Simulation summary

| Crystal | Symmetry | Case | Theory | Remark | Substitution energy E_sub [eV] |
|---|---|---|---|---|---|
| C3NTi4 | #221 | substitutional chlorine on the carbon site (ClC), 1 in 12 | PET-OMAD-S (machine-learned potential) | - | 0.75 |
| B3C6N2P | #1 | substitutional oxygen on the nitrogen site (ON) (site 2 of 2), 1 in 8 | PBEsol | - | 0.16 |
| NaSn2 | C2/m | Pb substituting for Sn (site 2 of 5), 1 in 16 | r2SCAN | doubtful: it includes the strain energy of another functional's geometry | 0.15 |
| NaSnP | P63mc | Al substituting for Sn, 1 in 8 | PW91 | doubtful: it includes the strain energy of another functional's geometry | 0.13 |
| MoSSe | #156 | substitutional indium on the molybdenum site (InMo) (site 1 of 4), 1 in 12 | PBE+D3(BJ) | - | 4.42 |
| B1 lithium fluoride | - | substitutional sulfur on the fluorine site (SF), 1 in 27 | PBE | - | 7.40 |
| ordered Sb2Se1.5Te1.5 | #2 | substitutional sulfur on the selenium site (SSe) (6-fold site), 1 in 9 | PET-OMAD-S+D3(BJ) (machine-learned potential) | - | -0.11 |
| ordered InSe0.5S0.5 | - | substitutional chlorine on the selenium site (ClSe) in a sheet, 1 in 9 | PET-OMat-S+D3(BJ) (machine-learned potential) | - | -0.65 |